DFT results

Crystal	Symmetry	Case	Theory	Result
CdZn$_{2}$SSe$_{2}$	I-4m2, tetragonal	-	Stillinger-Weber (force field)	minimum optical phonon frequency ω$_{min}$ at the Γ point (imaginary modes negative) 95.72 cm⁻¹
Cr4AgZnTe2Se6	R3m	-	r2SCAN+rVV10	net spin moment 0.81 Bohr magnetons per atom
PbMn$_{2}$Br$_{6}$	C2/m, monoclinic	freestanding sheet, 2 layers	DFT-LDA	cleavage energy 0.13 J/m²
Y$_{4}$AsSe$_{3}$	I4/mmm, tetragonal	bismuth-on-yttrium substitution (next to 2 As and 4 Se), 1 in 16	r²SCAN	substitutional energy 4.35 eV